Computed values

## Ru(PF₃)₅* → Ru(PF₃)₄* + PF₃* on Ru(0001)
optB88-vdW//rev-vdW-DF2 results
remark: the same calculation in rev-vdW-DF2 missed its lab check; the saddle is mainly another motion than the bond's breaking
transition-state energy relative to the adsorbed reactant: 0.40 eV
transition-state energy relative to the gas-phase reactant: -0.34 eV